First-principles data

* ScAlO3 (R3c), (11-20) surface, 5.1 Å film: GGA-PBE theoretical direct band gap 3.600 eV
* TaNbN2 (Imm2): GGA-PBEsol length of lattice vector a 2.928 angstrom, lattice parameter b 5.726 angstrom, lattice parameter c 5.071 angstrom, mass per unit volume 11.79 g/cc, average nearest-neighbor distance 2.214 angstrom, min. internuclear distance 2.214 angstrom
* Hg3CdZn2S3Te3 (Cm): r2SCAN meta-GGA average distance between Cd and its 4 nearest neighbours 2.723 angstrom, average distance between Zn and its 4 nearest neighbours 2.545 angstrom
* Zn3HgCdS5 (R3m), (11-20) facet, 3.9 Å film: PET-OMAD-S (machine-learned potential) surface energy 0.3 J m⁻²
* platinum (Fm-3m), (001) facet, 7.9 Å film: r2SCAN meta-GGA density of states within about 0.2 eV of the Fermi energy 1.693 states/eV per atom
* Ni2CoSi4Ge2 (Imm2): GGA-PBE volume 14 Å³/atom
* Zn2Mg5O7 (C2/m), (001) facet, 13.2 Å film: PBE+D3 theoretical direct band gap 2.674 eV
* TiNiSi2 (P4/mmm): GGA-PBEsol length of lattice vector a 3.773 angstrom, lattice parameter c 3.494 angstrom